Computed values

When CrP2W in P6_3/mmc (wavelength: 633, thickness: 10) is calculated with DFT (PBEsol), the R(633 nm) is 46 %, the −ε_1/ε_2 at 633 nm is 0.00, the L* colour parameter is 73, the CIELAB a* is -1, the CIE 1976 colour parameter b* is 6 and the chroma is 6.